DFT results

- hydroxylated wurtzite ZnO(10-10), with 3.0 terminal OH, 3.0 bridging OH and 3.0 H2O per nm², C atom (in C6H18N3Sn; bonded to 3 H and N; one of 6 alike) of the adsorbed product of the step O-H* + Sn(NMe2)4 → O-Sn(NMe2)3* + HNMe2, coverage 0.75 per nm²: r2SCAN ΔSCF on r2SCAN+rVV10 geometries (remark: its lab check passed, but had no case like this; the product may have lower forms) C 1s core-level binding energy (CLBE, from the surface's pre-adsorption vacuum level, aligned to one measured peak) 290.22 eV
- (101) surface of α-cristobalite SiO2 bearing 2.4 trimethylsiloxy and 2.4 OH groups per square nanometer, C atom (in a molecule with no bond to the surface; bonded to 2 H, N and C; one of 4 alike) of intact adsorbed Zr(NEtMe)4, coverage 0.61 per nm²: HSE06 ΔSCF on r2SCAN+rVV10 geometries (remark: its lab check passed, but had no case like this; one of several forms of this termination) C 1s core-level binding energy (CLBE, from the surface's pre-adsorption vacuum level, aligned to one measured peak) 290.22 eV
- clean AlN(10-10), C atom (bonded to 3 H and Si; one of 6 alike) of intact adsorbed SiMe3(NHSiMe3), coverage 0.59 per nm²: PBEsol ΔSCF on r2SCAN+rVV10 geometries (remark: its lab check passed, but had no case like this; at best metastable, as a reacted form is lower) C 1s core-level binding energy (CLBE, from the surface's pre-adsorption vacuum level, aligned to one measured peak) 290.15 eV
- bare TiSi2 (001) substrate (C54 phase), C atom (bonded to 3 H and N; C-N 1.44 Å) of intact adsorbed SiH(NMe2)3, coverage 0.64 per nm²: PBEsol ΔSCF on r2SCAN+rVV10 geometries (remark: its lab check passed, but had no case like this; the thin slab distorts; the surface is metastable, as it has a lower form) E_B(C 1s) (E_F = 0, calibrated to one experimental line) 286.20 eV
- a-Al2O3 (7.2 OH/nm²), C atom (bonded to 2 H, N and C) of intact adsorbed (3-aminopropyl)triethoxysilane, coverage 0.45 per nm²: HSE06 ΔSCF on r2SCAN+rVV10 geometries (remark: its lab check passed, but had no case like this; one small patch, and a learned potential made the glass; the surface is metastable, as it has a lower form) C 1s core-level binding energy (CLBE, from the surface's pre-adsorption vacuum level, aligned to one measured peak) 291.30 eV
- hydroxylated monoclinic ZrO2(001) surface (7.5 bridging OH/nm²), C atom (in C4H10AlO; bonded to 3 H and Al) of the adsorbed product of the step O-H* + AlMe2(OiPr) → O-AlMe(OiPr)* + CH4, coverage 0.93 per nm²: HSE06 ΔSCF on r2SCAN+rVV10 geometries (remark: its lab check passed, but had no case like this; the product may have lower forms) C 1s core-level binding energy (CLBE, from the surface's pre-adsorption vacuum level, aligned to one measured peak) 288.23 eV
- bare Si(100) slab with p(2×2) dimer buckling, C atom (bonded to 3 H and Pt; C-Pt 2.12 Å; one of 2 alike) of intact adsorbed Pt(MeCp)Me3, coverage 0.85 per nm²: HSE06 ΔSCF on r2SCAN+rVV10 geometries (remark: its lab check passed, but had no case like this; partly dissociated, with a bond stretched by over 18%; at best metastable, as a reacted form is lower) C 1s core-level binding energy (CLBE, from the surface's pre-adsorption vacuum level, aligned to one measured peak) 288.05 eV
- β-Si3N4 (0001) facet functionalized with OH at 6.0/nm² and NH at 6.0/nm², C atom (bonded to 2 H, C and Ga; one of 3 alike) of intact adsorbed GaEt3, coverage 0.67 per nm²: PBEsol ΔSCF on r2SCAN+rVV10 geometries (remark: its lab check passed, but had no case like this; the surface is metastable, as it has a lower form) C 1s core-level binding energy (CLBE, from the surface's pre-adsorption vacuum level, aligned to one measured peak) 288.70 eV
- surface-hydroxylated m-HfO2(-111) (2.3 OH_t and 2.3 OH_br per nm²), C atom (bonded to 3 H and Si) of intact adsorbed SiMeCl3, coverage 0.76 per nm²: HSE06 ΔSCF on r2SCAN+rVV10 geometries (remark: its lab check passed, but had no case like this; at best metastable, as a reacted form is lower) C 1s core-level binding energy (CLBE, from the surface's pre-adsorption vacuum level, aligned to one measured peak) 289.58 eV
- bare Ru(0001), C atom (bonded to 2 H and 2 C; one of 2 alike) of intact adsorbed BuPO3H2, coverage 0.63 per nm²: PBEsol ΔSCF on r2SCAN+rVV10 geometries (remark: its lab check passed, but had no case like this) E_B(C 1s) (E_F = 0, calibrated to one experimental line) 284.39 eV
- beta-Ga2O3 (010) (clean surface), C atom (bonded to H and 2 O, and to O of the surface) of intact adsorbed HCOOH, coverage 0.73 per nm²: PBEsol ΔSCF on r2SCAN+rVV10 geometries (remark: its lab check passed, but had no case like this; the surface is metastable, as it has a lower form; at best metastable, as a reacted form is lower; a bond of the surface opens) C 1s core-level binding energy (CLBE, from the surface's pre-adsorption vacuum level, aligned to one measured peak) 294.65 eV
- adsorbate-free Cu (111) facet, C atom (in C4H10AlO; bonded to 3 H and Al) of the adsorbed product of the step AlMe2(OiPr) → AlMe(OiPr)* + Me*, coverage 1.14 per nm²: PBEsol ΔSCF on r2SCAN+rVV10 geometries (remark: its lab check passed, but had no case like this; the product may have lower forms; the hole is probably overscreened in this small cell) E_B(C 1s) (E_F = 0, calibrated to one experimental line) 283.72 eV
- Mo(110) surface with a 1/2 ML (2×1) oxygen overlayer in threefold sites, C atom (in C6H14N; bonded to H, N and 2 C; C-N 1.49 Å, C-C 1.53 to 1.54 Å) of the adsorbed product of the step SiH3(NiPr2) → SiH3* + NiPr2*, coverage 0.89 per nm²: RPBE ΔSCF on r2SCAN+rVV10 geometries (remark: its lab check passed, but had no case like this; the product may have lower forms) E_B(C 1s) (E_F = 0, calibrated to one experimental line) 285.20 eV
- Si0.5Ge0.5(100)-(2×1):Cl with one Cl per dimer atom, C atom (in C8H24HfN4; bonded to 3 H and N; C-N 1.48 Å; one of 2 alike) of reacted Hf(NMe2)4 (turned into C8H24ClHfN4 (with Cl from the slab, on Si)), coverage 0.82 per nm²: PBEsol ΔSCF on r2SCAN+rVV10 geometries (remark: its lab check passed, but had no case like this; one random arrangement of the alloy; other products may be lower) C 1s core-level binding energy (CLBE, from the surface's pre-adsorption vacuum level, aligned to one measured peak) 290.45 eV
- anatase TiO2(001) hydroxylated to 4.7 terminal OH groups/nm², C atom (in C3H8O2Ti; bonded to 3 H and C; one of 2 alike) of the adsorbed product of the step (O)2Ti(OiPr)2* + H2O → (O)2Ti(OH)(OiPr)* + iPrOH (earlier: Ti(OiPr)4 binds at O-H and loses OiPr as iPrOH, then the grafted group loses OiPr as iPrOH to another O-H), coverage 0.78 per nm²: PBEsol ΔSCF on r2SCAN+rVV10 geometries (remark: its lab check passed, but had no case like this; the real surface's full reconstruction is left out; the product may have lower forms) C 1s core-level binding energy (CLBE, from the surface's pre-adsorption vacuum level, aligned to one measured peak) 289.80 eV
- a-Ta2O5 (4.7 OH/nm²), C atom (in C4H10Al; bonded to 3 H and C; C-C 1.54 Å) of the adsorbed product of the step O-H* + AlEt3 → O-AlEt2* + C2H6, coverage 0.79 per nm²: HSE06 ΔSCF on r2SCAN+rVV10 geometries (remark: its lab check passed, but had no case like this; one small patch, and a learned potential made the glass; the surface is metastable, as it has a lower form; the product may have lower forms) C 1s core-level binding energy (CLBE, from the surface's pre-adsorption vacuum level, aligned to one measured peak) 288.73 eV
- clean GaAs(110), C atom (bonded to H, 2 C and Pt) of intact adsorbed Pt(MeCp)Me3, coverage 0.74 per nm²: PBEsol ΔSCF on r2SCAN+rVV10 geometries (remark: its lab check passed, but had no case like this; partly dissociated, with a bond stretched by over 18%) C 1s core-level binding energy (CLBE, from the surface's pre-adsorption vacuum level, aligned to one measured peak) 289.00 eV
- adsorbate-free W (110) facet, C atom (bonded to 2 H, C and Zn, and to W of the surface) of intact adsorbed ZnEt2, coverage 0.88 per nm²: PBEsol ΔSCF on r2SCAN+rVV10 geometries (remark: its lab check passed, but had no case like this; at best metastable, as a reacted form is lower) E_B(C 1s) (E_F = 0, calibrated to one experimental line) 283.88 eV
- bare TiN(100), C atom (bonded to 2 H, O and C; one of 4 alike) of intact adsorbed Si(OEt)4, coverage 0.86 per nm²: RPBE ΔSCF on r2SCAN+rVV10 geometries (remark: its lab check passed, but had no case like this; the hole is probably overscreened in this small cell) E_B(C 1s) (E_F = 0, calibrated to one experimental line) 287.40 eV
- clean bixbyite In2O3(111) surface, C atom (bonded to N and 2 C) of intact adsorbed aniline, coverage 0.56 per nm²: HSE06 ΔSCF on r2SCAN+rVV10 geometries C 1s core-level binding energy (CLBE, from the surface's pre-adsorption vacuum level, aligned to one measured peak) 291.88 eV
- bare Pt(111), C atom (bonded to H, 2 C and Hf; one of 5 alike) of intact adsorbed HfCp(NMe2)3, coverage 0.94 per nm²: PBEsol ΔSCF on r2SCAN+rVV10 geometries (remark: its lab check passed, but had no case like this; the hole is probably overscreened in this small cell; a charge-transfer final state, so the main line may lie higher) E_B(C 1s) (E_F = 0, calibrated to one experimental line) 285.14 eV
- bare Ti(0001), C atom (in C4H10NSi; bonded to 2 H and Si, and to 3 Ti of the surface) of reacted SiMe2(NMe2)2 (split into C4H10NSi (on Ti), 2 × H (on Ti) and C2H6N (on Ti)), coverage 0.84 per nm²: PBEsol ΔSCF on r2SCAN+rVV10 geometries (remark: its lab check passed, but had no case like this; other products may be lower) E_B(C 1s) (E_F = 0, calibrated to one experimental line) 283.88 eV
- adsorbate-free Rh (111) facet, C atom (bonded to H and 2 C, and to Rh of the surface; one of 3 alike) of intact adsorbed Ru(EtCp)2, coverage 1.01 per nm²: PBEsol ΔSCF on r2SCAN+rVV10 geometries (remark: its lab check passed, but had no case like this; partly dissociated, with a bond stretched by over 18%) E_B(C 1s) (E_F = 0, calibrated to one experimental line) 284.25 eV
- adsorbate-free Ta (110) facet, C atom (in C4F2; bonded to F and C, and to 3 Ta of the surface) of reacted hexafluorobutadiene (split into 4 × F (on Ta) and C4F2 (on Ta)), coverage 0.81 per nm²: r2SCAN ΔSCF on r2SCAN+rVV10 geometries (remark: its lab check passed, but had no case like this; other products may be lower) E_B(C 1s) (E_F = 0, calibrated to one experimental line) 285.15 eV
- a-InGaZnO4 (6.9 OH/nm²), C atom (bonded to 3 H and C; one of 4 alike) of intact adsorbed SiH2(NEt2)2, coverage 0.43 per nm²: PBEsol ΔSCF on r2SCAN+rVV10 geometries (remark: its lab check passed, but had no case like this; one small patch, and a learned potential made the glass; the surface is metastable, as it has a lower form; at best metastable, as a reacted form is lower; a bond of the surface opens) C 1s core-level binding energy (CLBE, from the surface's pre-adsorption vacuum level, aligned to one measured peak) 289.47 eV
- hydroxylated rutile SnO2(110) (OH_t 4.7 nm⁻², OH_br 4.7 nm⁻²), C atom (in C2H5O; bonded to 2 H, O and C) of the adsorbed product of the step OH* + EtOH → OEt* + H2O, coverage 0.78 per nm²: r2SCAN ΔSCF on r2SCAN+rVV10 geometries (remark: its lab check passed, but had no case like this; the product may have lower forms) C 1s core-level binding energy (CLBE, from the surface's pre-adsorption vacuum level, aligned to one measured peak) 291.00 eV